| Compound | Space group | Case | Theory | Remark | Defect formation energy at mid-gap [eV] | Most stable charge state with the Fermi level at midgap [e] |
|---|---|---|---|---|---|---|
| GaAl3P4 | P-43m | Ta on Al's site, an ordered alloy, with the pure elements as reservoirs | r²SCAN with HSE06 band edges | not checked against measurements | 2.42 | 1 |